formula	space group	theory	remark	CBM effective mass [mₑ]
Ca₃BPO₃	P6₃/mmc	mTASK	-	1.07
ZnMg₄S₃Se₂	R3m	r2SCAN+SOC	-	0.22
SrBaAsCl	R3m	r2SCAN	-	0.47
Ca2VO3	C2/m	PBEsol	doubtful	0.93
MgHfIrAl	F-43m	PBEsol	-	1.21
PbAgCsF₆	P312	r2SCAN+rVV10	-	0.96
InYCO	R3̄m	PBEsol	-	0.23
LaFI₂	P6₃/mmc	PBEsol+D3	-	1.49
GaY₂Sc₃N₆	P6̄m2	OFR2	-	0.52
Rh4Bi4Se3S	R3	AM05	doubtful: the gap is so narrow that the bands may be inverted	0.35
Ga₂Al₃N₄P	Imm2	r2SCAN	-	0.38
Al₄Se₃S	Cm	r2SCAN+D3(BJ)	doubtful	0.47